Calculated properties

(0001)-oriented wurtzite Al0.67Sc0.33N between short-circuited titanium-terminated TiN(111) electrodes, 8 cation planes thick, ordered alloy with zigzag chains of the rarer cation, rock-salt TiN strained to fit the film, abrupt single-domain model, with Mo in place of the metal of the electrode's first plane at its top interface
functional: spin-polarized r2SCAN+rVV10 on geometries relaxed without spin
remark: not checked against measurements; the electrode is strained by up to 5.6%; an electrode reconstructed
energy per unit area for upward polarization relative to downward: -0.56 J/m^2

a shorted capacitor of tetragonal (P4mm) PbTiO3 (001) between Rh(001) electrodes, 16 cation planes thick, ending in TiO2 below and PbO above, fcc Rh strained to fit the film, abrupt single-domain model
functional: r2SCAN+rVV10
remark: not checked against measurements
energy per unit area for upward polarization relative to downward: -0.85 J/m^2

short-circuited TiN(001)/PbZr0.5Ti0.5O3(001)/TiN(001) heterostructure with PbZr0.5Ti0.5O3 in the tetragonal P4mm phase, 16 cation planes thick, ending in (Zr,Ti)O2 below and PbO above, ordered alloy, rock-salt TiN strained to fit the film, abrupt single-domain model
functional: RPBE on r2SCAN+rVV10 geometries
remark: not checked against measurements; the electrode is strained by up to 5.5%
energy per unit area for upward polarization relative to downward: 0.14 J/m^2

a shorted capacitor of tetragonal (P4mm) PbTiO3 (001) between Cr(001) electrodes, 16 cation planes thick, ending in TiO2 below and PbO above, bcc Cr strained to fit the film, abrupt single-domain model
functional: PBEsol with a finer k-mesh on r2SCAN+rVV10 geometries
remark: not checked against measurements; an energy is sensitive to spin
energy per unit area for upward polarization relative to downward: 0.87 J/m^2

polar o-phase (Pca21) Hf0.5Zr0.5O2 (111) layer between two grounded Pt (111) contacts, 6 cation planes thick, ordered alloy, fcc Pt strained to fit the film, abrupt single-domain model, polarization counted from cubic fluorite, with 1 O removed for each outermost cation at its top interface
functional: PBEsol with a finer k-mesh on r2SCAN+rVV10 geometries
remark: not checked against measurements; an electrode reconstructed
energy per unit area for upward polarization relative to downward: 0.70 J/m^2

Mo(110)/w-Al0.67Sc0.33N(0001)/Mo(110) capacitor in short circuit, 8 cation planes thick, ordered alloy with zigzag chains of the rarer cation, bcc Mo strained to fit the film, abrupt single-domain model, with 1/3 N added for each outermost cation at its top interface
functional: PBEsol with a finer k-mesh on r2SCAN+rVV10 geometries
remark: not checked against measurements; an electrode reconstructed
energy per unit area for upward polarization relative to downward: -0.49 J/m^2